Ba₂NbVO₆ [I4/mmm, no. 139]
functional: r2SCAN meta-GGA
net magnetic moment: 0.00 μB per atom

Zr₃ZnS [Cmcm, no. 63]
functional: r2SCAN meta-GGA
net magnetic moment: 0.00 μB per atom

Ti₃CrGaGe₃ [P3̄1m, no. 162]
functional: r2SCAN meta-GGA
net magnetic moment: 0.00 μB per atom

LaVGe3 [P63/mmc]
functional: r2SCAN meta-GGA
net magnetic moment: 0.00 μB per atom

NdPt2In7 [I4/mmm]
functional: r²SCAN+rVV10
remark: 4f moments left out
net magnetic moment: 0.00 μB per atom

RbCuO₂ [Cmcm, no. 63]
functional: r²SCAN+U
net magnetic moment: 0.00 μB per atom

Cr₂VO₆ [P4₂/mnm, no. 136]
functional: r2SCAN meta-GGA
net magnetic moment: 0.56 μB per atom

PuSn₃ [Pm3̄m, no. 221]
functional: r2SCAN meta-GGA
net magnetic moment: 0.00 μB per atom

murchisite (Cr₅S₆)
functional: r2SCAN meta-GGA
net magnetic moment: 0.31 μB per atom
experimental value: saturation moment per atom = 0.05 μB (ordered NiAs type, maximum value, in ferrimagnetic state above 158 K)

Zr₄CN₃ [R3̄m, no. 166]
functional: r2SCAN meta-GGA
net magnetic moment: 0.00 μB per atom

LiAgI₂ [P3m1, no. 156]
functional: r2SCAN meta-GGA
net magnetic moment: 0.00 μB per atom

Zn₂SnSiAs₄ [I4̄, no. 82]
functional: r²SCAN+rVV10
net magnetic moment: 0.00 μB per atom